First-principles data

## Cu2Au7Al2 (Immm)
DFT-r2SCAN results
interband ε2 (0.5 eV): 83
interband ε2 (0.75 eV): 55
interband ε2 (1 eV): 30
interband ε2 (1.25 eV): 28
interband ε2 (1.5 eV): 19
interband ε2 (2 eV): 10

## LaRuAl$_4$ (No. 51)
DFT-r2SCAN results
interband ε2 (3 eV): 14
interband ε2 (5 eV): 9.9

## VW$_8$Mo$_4$ (No. 166)
DFT-r2SCAN results
interband ε2 (0.5 eV): 38
interband ε2 (0.75 eV): 29
interband ε2 (1 eV): 28
interband ε2 (1.25 eV): 29
interband ε2 (1.5 eV): 30
interband ε2 (2 eV): 26

## CaRu$_4$B$_4$ (No. 86)
DFT-r2SCAN results
interband ε2 (3 eV): 18
interband ε2 (5 eV): 8.6

## ordered Zr$_{0.2}$Ti$_{0.8}$Co (No. 123)
DFT-r2SCAN results
interband ε2 (0.5 eV): 44
interband ε2 (0.75 eV): 27
interband ε2 (1 eV): 13
interband ε2 (1.25 eV): 11
interband ε2 (1.5 eV): 15
interband ε2 (2 eV): 20

## Cu$_5$GaSi (No. 63)
DFT-r2SCAN results
interband ε2 (0.5 eV): 59
interband ε2 (0.75 eV): 53
interband ε2 (1 eV): 37
interband ε2 (1.25 eV): 35
interband ε2 (1.5 eV): 33
interband ε2 (2 eV): 19

## La$_2$Zn$_7$Ge (No. 115)
DFT-r2SCAN results
interband ε2 (0.5 eV): 90
interband ε2 (0.75 eV): 44
interband ε2 (1 eV): 30
interband ε2 (1.25 eV): 19
interband ε2 (1.5 eV): 20
interband ε2 (2 eV): 22

## TiNb$_2$Ga$_2$ (No. 127)
DFT-r2SCAN results
interband ε2 (0.5 eV): 40
interband ε2 (0.75 eV): 30
interband ε2 (1 eV): 25
interband ε2 (1.25 eV): 23
interband ε2 (1.5 eV): 21
interband ε2 (2 eV): 17

## BaAg$_2$AsSe$_4$ (No. 23)
r2SCAN+rVV10 results
interband ε2 (3 eV): 3.9
interband ε2 (5 eV): 6.5

## TiTaN2 (P4/mmm)
DFT-r2SCAN results
interband ε2 (3 eV): 2.3
interband ε2 (5 eV): 4.8

## Y$_3$ScTe$_4$ (No. 65)
r2SCAN+rVV10 results
interband ε2 (0.5 eV): 10
interband ε2 (0.75 eV): 4.7
interband ε2 (1 eV): 3.9
interband ε2 (1.25 eV): 3.3
interband ε2 (1.5 eV): 2.8
interband ε2 (2 eV): 2.5

## PrCu4Al8 (I4/mmm)
DFT-r2SCAN results
interband ε2 (0.5 eV): 85
interband ε2 (0.75 eV): 75
interband ε2 (1 eV): 47
interband ε2 (1.25 eV): 46
interband ε2 (1.5 eV): 36
interband ε2 (2 eV): 31

## TaCuGaAl (No. 47)
DFT-r2SCAN results
interband ε2 (0.5 eV): 18
interband ε2 (0.75 eV): 14
interband ε2 (1 eV): 11
interband ε2 (1.25 eV): 12
interband ε2 (1.5 eV): 15
interband ε2 (2 eV): 16

## GdRu2Ge2 (I4/mmm)
DFT-r2SCAN results
interband ε2 (3 eV): 11
interband ε2 (5 eV): 8.8

## MoIr$_2$Al$_8$ (No. 71)
DFT-r2SCAN results
interband ε2 (3 eV): 16
interband ε2 (5 eV): 15

## Y5TeSe4 (C2/m)
r2SCAN+rVV10 results
interband ε2 (3 eV): 1.6
interband ε2 (5 eV): 6.1

## Mg2NbIn4 (I4/mmm)
DFT-r2SCAN results
interband ε2 (0.5 eV): 48
interband ε2 (0.75 eV): 34
interband ε2 (1 eV): 18
interband ε2 (1.25 eV): 13
interband ε2 (1.5 eV): 13
interband ε2 (2 eV): 18

## Y3Ga2Sn2 (Immm)
DFT-r2SCAN results
interband ε2 (3 eV): 13
interband ε2 (5 eV): 9.7

## Zr$_4$GaSn (No. 124)
DFT-r2SCAN results
interband ε2 (0.5 eV): 46
interband ε2 (0.75 eV): 38
interband ε2 (1 eV): 30
interband ε2 (1.25 eV): 20
interband ε2 (1.5 eV): 18
interband ε2 (2 eV): 17

## TaNb$_2$Ru$_5$ (No. 55)
DFT-r2SCAN results
interband ε2 (0.5 eV): 67
interband ε2 (0.75 eV): 52
interband ε2 (1 eV): 39
interband ε2 (1.25 eV): 28
interband ε2 (1.5 eV): 29
interband ε2 (2 eV): 34

## V$_4$W$_5$Cr (No. 123)
DFT-r2SCAN results
interband ε2 (3 eV): 21
interband ε2 (5 eV): 24

## La3RuIn (P63/mmc)
DFT-r2SCAN results
interband ε2 (0.5 eV): 68
interband ε2 (0.75 eV): 54
interband ε2 (1 eV): 41
interband ε2 (1.25 eV): 39
interband ε2 (1.5 eV): 30
interband ε2 (2 eV): 16

## Y$_4$Pt$_3$Ga$_{16}$ (No. 123)
DFT-r2SCAN results
interband ε2 (3 eV): 20
interband ε2 (5 eV): 9.6

## Rh$_2$CuSn$_2$ (No. 51)
DFT-r2SCAN results
interband ε2 (3 eV): 11
interband ε2 (5 eV): 10

## EuAuIn$_2$ (No. 63)
DFT-r2SCAN results
interband ε2 (3 eV): 14
interband ε2 (5 eV): 4.7

## LaAu$_2$Si (No. 63)
DFT-r2SCAN results
interband ε2 (3 eV): 12
interband ε2 (5 eV): 7.8

## YCoSn$_2$ (No. 71)
DFT-r2SCAN results
interband ε2 (0.5 eV): 47
interband ε2 (0.75 eV): 36
interband ε2 (1 eV): 25
interband ε2 (1.25 eV): 19
interband ε2 (1.5 eV): 17
interband ε2 (2 eV): 18

## Pd$_2$AgZn$_3$ (No. 123)
DFT-r2SCAN results
interband ε2 (3 eV): 6.4
interband ε2 (5 eV): 5.7

## Au$_4$InSnBi$_2$ (No. 74)
DFT-r2SCAN results
interband ε2 (0.5 eV): 135
interband ε2 (0.75 eV): 61
interband ε2 (1 eV): 38
interband ε2 (1.25 eV): 30
interband ε2 (1.5 eV): 29
interband ε2 (2 eV): 19

## Cu$_2$Ag (No. 139)
DFT-r2SCAN results
interband ε2 (3 eV): 4.7
interband ε2 (5 eV): 5.0

## Tl4Se2S (Cmcm)
r2SCAN+rVV10 results
interband ε2 (0.5 eV): 11
interband ε2 (0.75 eV): 14
interband ε2 (1 eV): 9.6
interband ε2 (1.25 eV): 7.8
interband ε2 (1.5 eV): 7.0
interband ε2 (2 eV): 7.7

## Mg$_2$Ir$_3$In (No. 65)
DFT-r2SCAN results
interband ε2 (3 eV): 10
interband ε2 (5 eV): 6.4